PdNiCu₂ [R-3m, No. 166]; PBEsol+SOC; density of states within about 0.2 eV of the Fermi level 0.726 states/eV per atom; largest spin moment on one atom 0.053 μB; largest orbital moment on one atom, in size 0.006 μB
HfNi₂As₂ [P-3m1, No. 164], (11-20)-oriented surface, 5.9 Å slab; DFT-r2SCAN; density of states within about 0.2 eV of the Fermi level 0.604 states/eV per atom